Computed values

crystal, case, theory, remark, "ΔE_B(O 1s, initial state) with respect to the pristine-film O average [eV]", change in the atom's initial-state O 1s binding energy on introducing the defect [eV]
amorphous form of InGaZnO4, "O atom (bonded to 2 In, 1 Ga and 1 Zn; 2.81 Å from the defect) at interstitial H (charge +1; as a hydroxyl; nearest metals Ga at 2.5 Å, In at 2.7 Å, In at 2.8 Å, Ga at 3.1 Å and In at 3.1 Å)", r²SCAN, "not checked against measurements; a learned potential made the glass; without the cell's charged background, about 0.2 eV higher per unit of positive charge; with the core hole its sign may differ", 0.01, 0.00